Calculated properties

HSE06 ΔSCF on r2SCAN+rVV10 geometries gives an F atom (bonded to Xe, and to Hf of the surface) of intact adsorbed XeF2 on clean monoclinic HfO2(001) surface (θ = 0.95 nm⁻²) (remark: not checked against measurements; the surface is metastable, as it has a lower form; at best metastable, as a reacted form is lower; less sure, as electrons probably drifted into a level that the hole pulls down) a F 1s binding energy minus that of F bonded to Xe in gaseous XeF2 of -0.11 eV.